ZrHfCS in #187, fluorine substituting for sulfur (next to 6 Hf), 1 in 8
functional: MS0
DOS near E_F (about ±0.4 eV): 0.274 states/eV per atom

Ga4P3Sb in #1, arsenic substituting for antimony, 1 in 4
functional: GGA-PBEsol
computed largest energy gap near the Fermi level: 0.554 eV
computed highest occupied to lowest unoccupied eigenvalue gap: 0.554 eV

MoTi4C4N in #166
functional: r²SCAN+D3(BJ)-ATM
DOS near E_F (about ±0.4 eV): 0.319 states/eV per atom

HfCo2Si2 in #139, manganese substituting for cobalt, 1 in 10
functional: MACE-MPA-0 (machine-learned potential)
substitutional energy: 0.67 eV

Y2CaO4 in #227
functional: HSE06 hybrid DFT
K_0: 120 GPa

AmOCl in #129, neutral chlorine vacancy defect, 24-atom cell
functional: GGA-PBEsol
total spin moment per cell: 49 μ_B
largest atomic spin magnetic moment: 5.445 μ_B

L12 SnNi3 in #221, iridium substituting for nickel, 1 in 24
functional: HISS
DOS near E_F (about ±0.4 eV): 0.469 states/eV per atom

Ga2Al3As3Sb2 in Imm2, (100) surface, 8.3 Å film
functional: optB86b-vdW
EA: 4.20 eV

Pd8PtAs2 in #2
functional: r2SCAN meta-GGA
unit-cell edge length a: 4.062 angstrom
b-axis length: 6.418 angstrom
cell length c: 7.360 angstrom

SnIn in #141, (1 1 0) surface, 3.4 Å film
functional: GGA-PBEsol
E_vac − E_F: 4.08 eV

InAl4P5 in Cm
functional: HSE06 hybrid DFT
computed largest energy gap near the Fermi level: 2.253 eV
computed highest occupied to lowest unoccupied eigenvalue gap: 2.253 eV

K2MgCoH6 in P-3m1, (11-20) surface, 11.5 Å film
functional: r2SCAN meta-GGA
slab thickness d between the centres of the outermost atoms: 10.55 angstrom
minimum interatomic distance: 1.550 angstrom

Ga5N2PAs2 in #160, tellurium substituting for arsenic (site 2 of 2), 1 in 8
functional: GGA-PBEsol
remark: doubtful
substitutional energy: 0.83 eV

AlZn3Ca2 in #8, silver substituting for zinc (site 1 of 3), 8.33% Ag
functional: r²SCAN+SOC
DOS near E_F (about ±0.4 eV): 0.450 states/eV per atom

AmI2 in P21/c, (001) surface, 11.4 Å film
functional: r2SCAN meta-GGA
valence band maximum below the vacuum level: 3.49 eV

InIr4Y5 in #123, (1 1 0) surface, 4.7 Å film
functional: GGA-PBEsol
specific surface energy: 1.19 J m-2

Cr2CoSe4 in #12, (0 0 1) surface, 5.4 Å film
functional: r2SCAN meta-GGA
remark: doubtful: the cells may differ in a second way, such as a distortion that only some of them made, so their differences needn't come from the stated change
spin polarization near E_F: 63.54 %
largest atomic spin magnetic moment: 3.019 μ_B

Ru6Ta5Zr in #10, (0 0 1) surface, 20.4 Å film
functional: r2SCAN meta-GGA
mean nearest-neighbour (NN) spacing: 2.678 angstrom
slab thickness d between the centres of the outermost atoms: 18.31 angstrom
minimum interatomic distance: 2.568 angstrom

GaCuMg4 in #15, (0 0 1) surface, 9.5 Å film
functional: GGA-PBEsol
specific surface energy: 0.93 J m-2

In5N2As2Sb in #160
functional: PET-OMAD-S (machine-learned potential)
atomic volume: 23.7 A^3/atom

Al4CuNi4Pt in #38, (0 1 0) surface, 7.6 Å film
functional: BEEF-vdW
remark: doubtful: it includes the strain energy of another functional's geometry
specific surface energy: 1.74 J m-2

CoPtNi2 in I-4m2, (100) surface, 3.6 Å film
functional: r2SCAN meta-GGA
mean nearest-neighbour (NN) spacing: 2.446 angstrom
slab thickness d between the centres of the outermost atoms: 1.880 angstrom
minimum interatomic distance: 2.414 angstrom

Zn2MgSe2Te in #4, neutral tellurium vacancy defect, 24-atom cell
functional: HSE06@PBE
computed largest energy gap near the Fermi level: 1.916 eV
computed highest occupied to lowest unoccupied eigenvalue gap: 1.916 eV

Nb2ScO6 in #14
functional: PBEsol+DMFT
largest screened d-shell local moment in the paramagnetic phase: 0.206 μ_B
largest instantaneous d-shell moment m_inst: 1.407 μ_B
quasiparticle mass enhancement 1/Z: 1.232

TaNbPt2Si2 in Pmn21
functional: PET-OMat-S (machine-learned potential)
atomic volume: 15.4 A^3/atom

scheelite-type ScLiF4, (0 0 1) surface, 7.5 Å film
functional: HSE06 hybrid DFT
mean nearest-neighbour (NN) spacing: 1.923 angstrom
slab thickness d between the centres of the outermost atoms: 6.885 angstrom
minimum interatomic distance: 1.873 angstrom

Sn3Si2 in Cm, Ge substituting for Si (next to 1 Si and 3 Sn), 1 in 12
functional: r2SCAN meta-GGA
substitutional energy: -0.18 eV

HfSeHBr, neutral Se vacancy in a sheet, 36-atom cell
functional: WC
remark: doubtful
EA: 4.16 eV

LaNa2SbTeS3 in #6
functional: r²SCAN+D3(BJ)-ATM
atomic volume: 25.9 A^3/atom

Zn3Cd5S8 in #156, gallium substituting for cadmium (site 2 of 5), 1 in 15
functional: r2SCAN meta-GGA
unit-cell edge length a: 4.001 angstrom
cell length c: 26.63 angstrom
mean distance between the dopant and its 4 nearest neighbours: 2.326 angstrom
volume change per atom: -0.310 %

Cd2AuAg3O8 in #2
functional: WC
remark: doubtful: it includes the strain energy of another functional's geometry
formation energy referenced to the I41/a phases of Ag2CdO4 and Au2CdO4: -3.200 meV per atom

TaTe2 in #160, 2D sheet, 1 layer
functional: HSE06+D3(BJ)
remark: doubtful: it includes the strain energy of another functional's geometry
formation energy: -0.19 eV/atom